SnPt2S2Se4 [C2]
functional: r2SCAN+D3(BJ)
hole effective mass mh* harmonically averaged over directions: 0.703 m0